Simulation summary

Q: What does rev-vdW-DF2 give for one magnesium atom on an unsupported 1H-TaS2 monolayer with a pair of sulfur vacancies stacked directly above one another in the two faces (remark: the same calculation in r2SCAN+rVV10 missed its lab check)?
A: The binding energy (at its deepest site, against the free atom, positive if bound) is 2.40 eV, the energy relative to the free atom (at the transition state for passing through) is -0.11 eV, the energy relative to bulk Mg (at its deepest site) is -1.03 eV, the energy relative to bulk Mg (at the transition state for passing through) is 1.26 eV, the energy relative to an adatom on the pristine sheet (at its deepest site) is 0.11 eV and the energy relative to an adatom on the pristine sheet (at the transition state for passing through) is 2.40 eV.

Q: What does RPBE on r²SCAN+rVV10 geometries give for one Ni atom on free-standing pristine monolayer 1H-MoS2, at 2% biaxial tension (remark: the same calculation in r2SCAN+rVV10 missed its lab check)?
A: The binding energy (at its deepest site, against the free atom, positive if bound) is 2.73 eV and the energy relative to the free atom (at the transition state for passing through) is 0.29 eV.

Task: estimate the r²SCAN+rVV10 result for K single atom on pristine GaS monolayer, free-standing (remark: this method missed its lab check).
Answer: binding energy (at its deepest site, against the free atom, positive if bound) 1.27 eV, energy relative to the free atom (at the transition state for passing through) 2.84 eV, energy relative to bulk K (at its deepest site) -0.35 eV and energy relative to bulk K (at the transition state for passing through) 3.76 eV

Task: estimate the HSE06+rVV10 on r²SCAN+rVV10 geometries result for one Li atom on free-standing nanoporous graphene with a pore made by removing one carbon hexagon, its 6 rim atoms replaced by N (remark: the same calculation in r2SCAN+rVV10 missed its lab check).
Answer: binding energy (at its deepest site, against the free atom, positive if bound) 4.52 eV and energy relative to an adatom on the pristine sheet (at its deepest site) -3.20 eV

Q: What does rev-vdW-DF2 on r²SCAN+rVV10 geometries give for one Ir atom on free-standing graphene with a single C vacancy whose 3 rim atoms are replaced by N (remark: the same calculation in r2SCAN+rVV10 missed its lab check)?
A: The binding energy (at its deepest site, against the free atom, positive if bound) is 4.32 eV, the energy relative to the free atom (at the transition state for passing through) is -2.32 eV, the energy relative to an adatom on the pristine sheet (at its deepest site) is -2.82 eV and the energy relative to an adatom on the pristine sheet (at the transition state for passing through) is -0.81 eV.

Q: What does RPBE on rescaled r²SCAN geometries give for the C-O pair (interstitial C and interstitial O) in Cu (Fm-3m) (108-site supercell) (remark: not checked against measurements)?
A: The binding energy (of the most stable configuration found, positive if they attract) is 0.114 eV.

Task: estimate the RPBE on rev-vdW-DF2 geometries result for single Ti adatom on a free-standing pristine 1H-NbS2 monolayer (remark: the same calculation in r2SCAN+rVV10 missed its lab check).
Answer: binding energy (at its deepest site, against the free atom, positive if bound) 6.26 eV and energy relative to the free atom (at the transition state for passing through) -3.03 eV

Q: What does HSE06+rVV10 on r²SCAN+rVV10 geometries give for single Co adatom on freestanding single-layer h-BN with an B-centred tetravacancy (central B and its three neighbours removed) (remark: the same calculation in r2SCAN+rVV10 missed its lab check)?
A: The binding energy (at its deepest site, against the free atom, positive if bound) is 2.24 eV and the energy relative to an adatom on the pristine sheet (at its deepest site) is -1.98 eV.

Task: estimate the r²SCAN+rVV10 result for one Ta atom on a substrate-free 1T-HfS2 single layer with an isolated S vacancy in the upper atomic plane of S (remark: this method missed its lab check).
Answer: binding energy (at its deepest site, against the free atom, positive if bound) 5.88 eV, energy relative to the free atom (at the transition state for passing through) -3.09 eV, energy relative to bulk Ta (at its deepest site) 2.43 eV, energy relative to bulk Ta (at the transition state for passing through) 5.22 eV, energy relative to an adatom on the pristine sheet (at its deepest site) -0.71 eV and energy relative to an adatom on the pristine sheet (at the transition state for passing through) 2.08 eV

Q: What does RPBE on rev-vdW-DF2 geometries give for one Y atom on free-standing monolayer 1H-NbS2 with one S vacancy in the upper face (remark: the same calculation in r2SCAN+rVV10 missed its lab check; a site away from the opening is lower)?
A: The binding energy (at its deepest site, against the free atom, positive if bound) is 5.77 eV and the energy relative to an adatom on the pristine sheet (at its deepest site) is 0.63 eV.

Task: estimate the r²SCAN+rVV10 result for single Sn atom on free-standing monolayer 1H-WSe2 with one Se of the top layer substituted by O (remark: this method missed its lab check).
Answer: binding energy (at its deepest site, against the free atom, positive if bound) 1.15 eV, energy relative to the free atom (at the transition state for passing through) 3.82 eV, energy relative to bulk Sn (at its deepest site) 2.24 eV, energy relative to bulk Sn (at the transition state for passing through) 7.21 eV, energy relative to an adatom on the pristine sheet (at its deepest site) -0.16 eV and energy relative to an adatom on the pristine sheet (at the transition state for passing through) 4.80 eV

Q: What does HSE06+rVV10 on r²SCAN+rVV10 geometries give for an Cu adatom on a free-standing 1H-MoS2 monolayer with a single top-side S vacancy, biaxially stretched by 2% (remark: the same calculation in r2SCAN+rVV10 missed its lab check)?
A: The binding energy (at its deepest site, against the free atom, positive if bound) is 3.28 eV, the energy relative to the free atom (at the transition state for passing through) is 0.40 eV, the energy relative to an adatom on the pristine sheet (at its deepest site) is -1.65 eV and the energy relative to an adatom on the pristine sheet (at the transition state for passing through) is 2.04 eV.

Q: What does r²SCAN+rVV10 give for Cr adatom on free-standing graphene with a H-passivated six-atom pore (one ring missing), one H on each of the 6 rim atoms (remark: this method missed its lab check)?
A: The binding energy (at its deepest site, against the free atom, positive if bound) is 0.62 eV, the energy relative to the free atom (at the transition state for passing through) is 0.87 eV, the energy relative to bulk Cr (at its deepest site) is 3.13 eV, the energy relative to bulk Cr (at the transition state for passing through) is 4.62 eV, the energy relative to an adatom on the pristine sheet (at its deepest site) is -0.20 eV and the energy relative to an adatom on the pristine sheet (at the transition state for passing through) is 1.29 eV.

Q: What does r²SCAN+rVV10 give for single Mn atom on free-standing monolayer 1H-WSe2 with one Se of the top layer substituted by O (remark: this method missed its lab check)?
A: The binding energy (at its deepest site, against the free atom, positive if bound) is 1.13 eV, the energy relative to the free atom (at the transition state for passing through) is 0.85 eV, the energy relative to bulk Mn (at its deepest site) is 2.32 eV, the energy relative to bulk Mn (at the transition state for passing through) is 4.31 eV, the energy relative to an adatom on the pristine sheet (at its deepest site) is -0.62 eV and the energy relative to an adatom on the pristine sheet (at the transition state for passing through) is 1.36 eV.

Task: estimate the DFT-r2SCAN result for the Si-H pair (Si on Al's site and interstitial H) in Al (Fm-3m) (108-site supercell, 2.25 Å apart, sharing 4 host neighbours, H beside 5 Al) (remark: not checked against measurements).
Answer: binding energy (positive if they attract) -0.140 eV

Task: estimate the HSE06+rVV10 on r²SCAN+rVV10 geometries result for one Pt atom on free-standing monolayer 1T-HfSe2 with two Se vacancies, one in each face and as close as they can be (remark: the same calculation in r2SCAN+rVV10 missed its lab check; the empty opening is metastable).
Answer: binding energy (at its deepest site, against the free atom, positive if bound) 7.38 eV and energy relative to an adatom on the pristine sheet (at its deepest site) -3.05 eV

Task: estimate the RPBE on r²SCAN+rVV10 geometries result for single Na adatom on a free-standing pristine 1H-MoSe2 monolayer (remark: the same calculation in r2SCAN+rVV10 missed its lab check).
Answer: binding energy (at its deepest site, against the free atom, positive if bound) 0.55 eV and energy relative to the free atom (at the transition state for passing through) 5.20 eV

Task: estimate the rev-vdW-DF2 on r²SCAN+rVV10 geometries result for one Ir atom on a substrate-free 1T-PtSe2 single layer with an isolated Se vacancy in the upper atomic plane of Se (remark: the same calculation in r2SCAN+rVV10 missed its lab check).
Answer: binding energy (at its deepest site, against the free atom, positive if bound) 5.60 eV and energy relative to an adatom on the pristine sheet (at its deepest site) -1.47 eV

Q: What does HSE06+rVV10 on r²SCAN+rVV10 geometries give for one Cd atom on free-standing graphene with a six-atom hole (one ring) whose 6 rim atoms are replaced by N (remark: the same calculation in r2SCAN+rVV10 missed its lab check)?
A: The binding energy (at its deepest site, against the free atom, positive if bound) is 1.57 eV and the energy relative to an adatom on the pristine sheet (at its deepest site) is -1.39 eV.

Q: What does rev-vdW-DF2 on r²SCAN+rVV10 geometries give for an individual B atom on a suspended single-layer h-BN membrane with an isolated nitrogen monovacancy (the relaxed defect's two sides differ, and one is called the upper) (remark: barely checked against measurements)?
A: The binding energy (at its deepest site, against the free atom, positive if bound) is 6.78 eV and the energy relative to an adatom on the pristine sheet (at its deepest site) is -6.12 eV.

Task: estimate the HSE06+rVV10 on r²SCAN+rVV10 geometries result for one Ru atom on free-standing monolayer 1T-PtSe2 with one Se vacancy in the upper face (remark: the same calculation in r2SCAN+rVV10 missed its lab check).
Answer: binding energy (at its deepest site, against the free atom, positive if bound) 4.91 eV and energy relative to an adatom on the pristine sheet (at its deepest site) -2.37 eV

Task: estimate the RPBE on r²SCAN+rVV10 geometries result for one Mo atom on free-standing monolayer 1H-MoSe2 with a vacancy of one Mo and all its six Se neighbours (remark: the same calculation in r2SCAN+rVV10 missed its lab check; the empty opening is metastable).
Answer: binding energy (at its deepest site, against the free atom, positive if bound) 6.79 eV, energy relative to the free atom (at the transition state for passing through) -5.90 eV, energy relative to an adatom on the pristine sheet (at its deepest site) -6.32 eV and energy relative to an adatom on the pristine sheet (at the transition state for passing through) -5.43 eV

Q: What does rev-vdW-DF2 on r²SCAN+rVV10 geometries give for single Ni adatom on freestanding single-layer h-BN with an N-centred tetravacancy (central N and its three neighbours removed) (remark: the same calculation in r2SCAN+rVV10 missed its lab check)?
A: The binding energy (at its deepest site, against the free atom, positive if bound) is 6.02 eV, the energy relative to the free atom (at the transition state for passing through) is -5.99 eV, the energy relative to an adatom on the pristine sheet (at its deepest site) is -4.91 eV and the energy relative to an adatom on the pristine sheet (at the transition state for passing through) is -4.88 eV.

Q: What does rev-vdW-DF2 on r²SCAN+rVV10 geometries give for one Nb atom on free-standing nanoporous graphene with a pore made by removing one carbon hexagon, its 6 rim atoms replaced by O (remark: the same calculation in r2SCAN+rVV10 missed its lab check)?
A: The binding energy (at its deepest site, against the free atom, positive if bound) is 1.62 eV and the energy relative to an adatom on the pristine sheet (at its deepest site) is -0.15 eV.